First-principles data

crystal, symmetry, system, functional, remark, result
LaAu2GaSi, #129, -, PET-MAD-S 1.6 (machine-learned potential), -, lowest Γ-point phonon frequency excluding acoustic modes (imaginary reported as negative) 51.14 1/cm
V3FeN, #63, -, HSE06 hybrid DFT, -, V/N 10.7 Å3/atom
ZrAsS(100), #71, 3.6 Å thick layer, DFT-LDA, -, work function 4.23 eV
CeMo2CSi2, #123, "neutral Va_Ce defect, 24 atoms per supercell", HSE06 hybrid DFT, -, N(E) within ~0.4 eV of EF 0.412 states/eV per atom
ZrTiNbN3, C2/c, -, r2SCAN meta-GGA, -, N(E) within ~0.4 eV of EF 0.408 states/eV per atom
InGa3Al4As8, #5, -, DFT-LDA, doubtful: it includes the strain energy of another functional's geometry, E_f -0.39 eV/atom
Ag2Al, #10, -, r2SCAN meta-GGA, -, V/N 16.5 Å3/atom
CaPdCuZn, R3m, "(11-20) surface, 4.3 Å film", DFT (PBEsol), -, work function 4.01 eV